planar-constrained hexagonal h-Ga$_{0.75}$Sc$_{0.25}$N with 2.08% of the cations replaced by La, fully relaxed Ga$_{35}$Sc$_{12}$LaN$_{48}$ supercell, one special quasi-random structure | HSE06 on r2SCAN+rVV10 geometries (remark: not checked against measurements) | highest occupied level relative to that of the wurtzite phase, aligned at the anions: 0.81 eV | LUMO level relative to the wurtzite phase's LUMO, aligned at the anions: -0.12 eV
(101)-oriented alpha-cristobalite SiO$_{2}$ with 4.9 Q3 Si-OH surface sites per nm², band of the O-H stretch of weakly hydrogen-bonded OH bonded to Si (2 modes per cell) at the reacting site before the step O-HfCl3* + H2O → O-HfCl2(OH)* + HCl (earlier: HfCl4 binds at O-H and loses Cl as HCl), A$_{cell}$ = 1.6 nm² | r2SCAN+rVV10 (remark: such values missed their lab check in r2SCAN+rVV10) | harmonic wave number of the lowest-energy mode in the band: 3776 cm^-1 | maximum harmonic wavenumber among the band's modes: 3783 cm^-1
the aqueous equilibrium [CoF(H2O)5]²⁺ + F⁻ ⇌ [CoF2(H2O)4]⁺ + H2O | ωB97M-V/C-PCM//B3LYP-D4 with no outer waters (remark: the same calculation in ωB97M-V/SMD missed its lab check) | log10 of the association constant at 25 °C: 24.0
clean (0001) facet of Ru, reaction [C2H5O]* + Ru(PhEt)(Et-chd) → [C2H5O]Ru(PhEt)* + Et-chd (Ru(PhEt)(Et-chd) = (1-ethyl-1,4-cyclohexadiene)(ethylbenzene)ruthenium) at a full inhibitor layer of ethanol (bound by EtOH → C2H5O* + ½ H2; 5.7 per nm²), less one molecule per cell,, A = 1.57 nm², P = 10 Pa | transition-state theory on rev-vdW-DF2//r2SCAN+rVV10 (remark: not checked against measurements; from a constrained structure, not a true saddle; the true top may be higher; with estimated vibrations) | activation energy of the reaction from the adsorbed state, from the local Arrhenius slope at 250 °C: 3.16 eV | common logarithm of the forward reaction rate coefficient (per second, from the adsorbed state) at 250 °C: -16.8 | log10 of the probability of reaction per gas-surface collision at 250 °C: -31.7
sapphire (aluminum oxide), vacancy-vacancy pair (Va$_{O}$–Va$_{O}$), net charge 0 e | DFT (r2SCAN) (remark: the vacancy's electrons may be shared out unevenly) | q$_{Bader}$(O) averaged over 2 atoms 3.4 Å from the defect center: -1.68 e | q$_{Bader}$(O) averaged over 2 atoms 3.8 Å from the defect center: -1.70 e | q$_{Bader}$(O) averaged over 2 atoms 5.0 Å from the defect center: -1.67 e
tetragonal (P42/nmc) HfO2 with Zr on 25% of the cation sites, with the dopants filling adjacent cation planes in turn, normal to the polar phase's b axis, stress-free, Hf24Zr8O64 cell | r2SCAN+rVV10 (remark: this method missed its lab check) | energy difference from the polar Pca2_1 phase, E − E(Pca2_1): 67.7 meV per formula unit
gaseous RhCp(CO)(OH2), name: aqua(carbonyl)(cyclopentadienyl)rhodium | r2SCAN-D4//ωB97X-D3(BJ) (remark: not checked against measurements; lacks the spin-orbit correction) | VDE (anion optimizes to a loose complex of fragments): 2.22 eV
Ti(C$_{6}$H$_{5}$O$_{7}$)(OH)$_{3}$²⁻ ion in water solution, octahedral, singlet, ligand bound by 1 alcohol O and 2 carboxyl O, protonated at carboxyl O; ligand, in any protonation state: citrate | B3LYP-D4/C-PCM with 12 explicit outer waters | mean bond length from Ti to the ligand's alcohol O: 1.983 Å | avg. d(Ti–O_carboxyl): 2.125 Å | average Ti–OH bond length: 1.877 Å | count of donated hydrogen bonds to outer-sphere water: 3 | no. of H-bonds accepted from outer H₂O: 10
the reaction H2* → 2 H* on Ir(111) precovered with 2.5 (EtCp) per nm², 1.61 nm² cell | r2SCAN+rVV10//rev-vdW-DF2 (remark: the same calculation in rev-vdW-DF2 missed its lab check on clean surfaces' barriers; the saddle is mainly another motion than the bond's breaking; the clean surface's cell may differ in width; the clean surface's value is doubtful) | difference in gas-referenced transition-state energy between the covered and clean surfaces (covered − clean): 0.29 eV
splitting of a free NbOCl$_{2}$ molecule into neutral NbCl$_{2}$ and O fragments | CCSD(T)//ωB97X-D3(BJ) (remark: not checked against measurements; some of this molecule's thresholds have a large triples correction) | bond dissociation energy at 0 K: 7.45 eV
non-crystalline In$_{2}$O$_{3}$, O atom (bonded to 4 In; 2.66 Å from the defect) at an O vacancy holding two H (charge +2; as one H on metal and a hydroxyl; the missing O was bonded to 4 In; nearest metals In at 1.9 Å, In at 2.2 Å, In at 2.3 Å, In at 2.5 Å and In at 3.7 Å) | HSE06 on r2SCAN geometries (remark: such values missed their lab check; a learned potential made the glass) | ¹⁷O C_Q: 3.21 MHz
an adlayer of atomic Br on Mo/N-terminated β-Mo2N(001), 1.08 nm² cell | rev-vdW-DF2 (remark: not checked against measurements) | average formation energy per adsorbate at a coverage of 8.3 nm⁻², relative to gas-phase Br$_{2}$: -2.10 eV | average formation energy per adsorbate at a coverage of 9.3 nm⁻², relative to gas-phase Br$_{2}$: -1.99 eV | average formation energy per adsorbate at a coverage of 11.1 nm⁻², relative to gas-phase Br$_{2}$: -1.57 eV
Au (gold) [Fm$\bar{3}$m], Os replacing Au at the peak of the γ-surface path for a 1/6[11$\bar{2}$] displacement on (111) | DFT (r2SCAN) | local magnetic moment on Os in the site adjacent to the fault plane: 1.37 μ_B | local magnetic moment on Os in the bulk-like region away from the fault: 1.09 μ_B
m-hafnia, lanthanum-vacancy pair (La$_{Hf}$–Va$_{O}$), charge 0, spin 1/2, on the O site with 3 Hf at a mean 2.08 Å, about C1 symmetry, nucleus: Hf with 7 O at 2.03 to 2.26 Å, 3.52 Å from the atom with the most spin | hybrid DFT (HSE06) (remark: hardly checked against measurements for such a metal; the orbital term is left out, and may be large; the isotropic part lacks core polarization) | isotropic hyperfine coupling constant of ¹⁷⁷Hf: 13.9 MHz | b(¹⁷⁷Hf) in A∥ = a + 2b: 0.62 MHz
gaseous PhNO2, name: nitrobenzene | ωB97M-V//ωB97X-D3(BJ) | ΔE$_{relax}$ (cation, neutral geometry → cation geometry): -0.14 eV | ΔE$_{relax}$ (anion, neutral geometry → anion geometry): -0.38 eV
glassy Ta$_{2}$O$_{5}$, reaction Ta-O + H2 → Ta-H + H-O of one molecule with one Ta-O bond, one bond chosen as representative, 2.02 Å long, coordination 6 O at the attacked Ta and 2 Ta at the leaving O, angle at that O 167° | PBE0-D3(BJ) on r2SCAN+rVV10 geometries (remark: barely checked against measurements; a learned potential made the glass; probably about 0.2 eV too low, to judge by coupled cluster on molecules; the search is unsure in glasses with a metal; reducing the cations instead may be far more favourable; the attacked bond doesn't fully break; a higher saddle may lie on the way) | transition-state energy relative to the gas-phase molecule and pristine glass: 2.26 eV | activation energy relative to the molecule's lowest-energy state next to the bond: 2.33 eV
polar orthorhombic (Pca21) HfO2 with Sr on 3.12% of the cation sites and compensating vacancies on 1.56% of the O sites, (001) film at +1% biaxial strain, one quasi-random Hf31SrO63 cell, uniform polarization reversal with the polar and spacer layers swapping roles | r2SCAN+rVV10 | transition-state volume per cation: 34.25 Å3 | calculated band gap E$_{g}$ (at the transition state): 4.0 eV
monoclinic (P21/c) Hf0.5Zr0.5O2 with La on 6.25% of the cation sites, Si on 3.12% of the cation sites and compensating vacancies on 1.56% of the O sites, stress-free, one quasi-random Zr15Hf14La2SiO63 cell | r2SCAN+rVV10 (remark: not checked against measurements) | average ion-clamped dielectric constant ε$_{∞}$: 4.62
amorphous InGaZnO$_{4}$ with a low mass density of 4.75 g cm⁻³, Ga atom (bonded to 5 O; to 4 O without the defect; 2.87 Å from the defect) at interstitial H (charge -1; as a hydroxyl; nearest metals Zn at 2.3 Å, In at 2.6 Å, In at 2.7 Å, In at 2.8 Å and Ga at 2.9 Å) | HSE06 on r2SCAN geometries (remark: such values missed their lab check; a learned potential made the glass; metals trap two of the electrons, and in HSE06 such forms are almost never as stable as charge +1; includes a lasting rearrangement of the glass) | NQCC C_Q for Ga-71: 16.7 MHz
In-Ga-Zn oxide (amorphous, 4:1:1 metal atomic ratio), In atom (bonded to 6 O; 3.93 Å from the defect) at an O vacancy (charge 0; the missing O was bonded to 2 In and 2 Ga; nearest metals Ga at 1.5 Å, Ga at 1.7 Å, In at 2.3 Å, In at 2.4 Å and Ga at 3.4 Å) | DFT (r2SCAN) (remark: not checked against measurements; a learned potential made the glass; the structure isn't a minimum in HSE06; with the core hole its sign may differ) | initial-state In 1s core-level shift (CLS) from the mean In binding energy in the defect-free film: -0.25 eV | change in the atom's initial-state In 1s binding energy on introducing the defect: 0.08 eV
HfAg [P4/nmm], DFT-r2SCAN optimised crystal structure | LAK + Boltzmann transport with a constant relaxation time (remark: the same calculation in r2SCAN missed its lab check on Hall coefficients for a constant mean free path; a component's sign depends on the scattering that is assumed) | normal Hall coefficient at 295 K (low field along a, negative for n-type conduction): -0.879 ×10⁻¹⁰ m³/C | low-field ordinary R$_{H}$ (295 K, H ∥ c): 1.68 ×10⁻¹⁰ m³/C | ordinary ⟨R$_{H}$⟩ (295 K, B → 0, orientation average): -0.026 ×10⁻¹⁰ m³/C
dissociative ionization of gaseous GeBr$_{3}$I into GeBr$_{3}$ + I⁺ + 2 e⁻ by electron impact | r2SCAN-D4//ωB97X-D3(BJ) (remark: not checked against measurements) | minimum energy thermochemically required for the reaction at 0 K: 12.69 eV
H$_{2}$ on the OH/H-terminated Si$_{0.5}$Ge$_{0.5}$(100) surface (OH on each dimer's Si, H on its Ge, on alternate sides of the row), associative (non-dissociative) adsorption at 0.82 nm⁻² | ωB97M-V//r2SCAN+rVV10 (remark: not checked against measurements; one random arrangement of the alloy) | electronic adsorption energy ΔE$_{ads}$, exothermic negative: -0.10 eV
reaction AlH2(Me-amd)* → AlH(Me-amd)* + H* on Al-terminated θ-CuAl2(001), Me-amd: N,N'-dimethylacetamidinate | r2SCAN+rVV10//rev-vdW-DF2 (remark: this method puts whole depositions too far uphill) | ΔE$_{r}$ (each adsorbed species calculated separately): 0.65 eV